Task: estimate the DFT (r2SCAN) result for UCo$_3$B$_2$ in P6/mmm.
Answer: plasma frequency 3.65 eV, rms Fermi velocity 3.85 ×10⁵ m/s, resistivity times mean free path 16.1 ×10⁻¹⁶ Ω m², lowest plasma frequency 2.29 eV, highest plasma frequency 5.43 eV and resistivity times mean free path along best axis 7.74 ×10⁻¹⁶ Ω m²

Task: estimate the DFT (r2SCAN) result for NiPdGe$_2$ in Pmn2$_1$.
Answer: plasma frequency 5.02 eV, rms Fermi velocity 7.20 ×10⁵ m/s, resistivity times mean free path 14.5 ×10⁻¹⁶ Ω m², lowest plasma frequency 4.63 eV, highest plasma frequency 5.24 eV and resistivity times mean free path along best axis 12.4 ×10⁻¹⁶ Ω m²

Q: What does DFT (r2SCAN) give for CaAuIn in P6$_3$/mmc?
A: The plasma frequency is 5.43 eV, the rms Fermi velocity is 8.06 ×10⁵ m/s, the resistivity times mean free path is 14.6 ×10⁻¹⁶ Ω m², the lowest plasma frequency is 4.98 eV, the highest plasma frequency is 6.25 eV and the resistivity times mean free path along best axis is 12.6 ×10⁻¹⁶ Ω m².

Q: What does DFT (r2SCAN) give for V$_{10}$Ge$_7$ in P-31m?
A: The plasma frequency is 1.90 eV, the rms Fermi velocity is 1.79 ×10⁵ m/s, the resistivity times mean free path is 26.2 ×10⁻¹⁶ Ω m², the lowest plasma frequency is 1.89 eV, the highest plasma frequency is 1.90 eV and the resistivity times mean free path along best axis is 26.0 ×10⁻¹⁶ Ω m².

Task: estimate the r²SCAN+rVV10 result for CaIn$_4$SnSe$_8$ in R3m.
Answer: plasma frequency 1.80 eV, rms Fermi velocity 3.38 ×10⁵ m/s, resistivity times mean free path 65.3 ×10⁻¹⁶ Ω m², lowest plasma frequency 1.67 eV, highest plasma frequency 2.04 eV and resistivity times mean free path along best axis 53.1 ×10⁻¹⁶ Ω m²

Task: estimate the DFT (r2SCAN) result for Mg2Al in Cmcm.
Answer: plasma frequency 7.86 eV, rms Fermi velocity 10.9 ×10⁵ m/s, resistivity times mean free path 9.25 ×10⁻¹⁶ Ω m², lowest plasma frequency 7.53 eV, highest plasma frequency 8.05 eV and resistivity times mean free path along best axis 8.75 ×10⁻¹⁶ Ω m²

Q: What does DFT (r2SCAN) give for Y2Ge in P-62m?
A: The plasma frequency is 2.01 eV, the rms Fermi velocity is 3.55 ×10⁵ m/s, the resistivity times mean free path is 45.4 ×10⁻¹⁶ Ω m², the lowest plasma frequency is 1.34 eV, the highest plasma frequency is 2.92 eV and the resistivity times mean free path along best axis is 21.8 ×10⁻¹⁶ Ω m².

Task: estimate the DFT (r2SCAN) result for Nb$_2$MnFe$_3$ in P6$_3$/mmc.
Answer: plasma frequency 2.25 eV, rms Fermi velocity 1.90 ×10⁵ m/s, resistivity times mean free path 21.0 ×10⁻¹⁶ Ω m², lowest plasma frequency 1.78 eV, highest plasma frequency 2.45 eV and resistivity times mean free path along best axis 18.2 ×10⁻¹⁶ Ω m²